First-principles data

Q: What does SevenNet-0 (machine-learned potential) give for Zr$_{3}$Co$_{3}$Ge$_{2}$Si (P$\bar{6}$)?
A: The elastic stiffness coefficient c$_{44}$ is 72.77 GPa, the ν$_{VRH}$ is 0.354, the longitudinal sound speed in the polycrystalline material is 5.445 km/s, the transverse sound velocity v$_{t}$ of the polycrystalline aggregate is 2.585 km/s and the Debye temperature from elastic constants is 347.8 K.

Task: estimate the r²SCAN result for ordered Hf$_{0.6}$Zr$_{0.4}$N (C2/m) (uniaxial [100] strain of -1%).
Answer: distance from nitrogen to the furthest atom in its first coordination sphere 2.350 Å and average lateral strain 0.299 %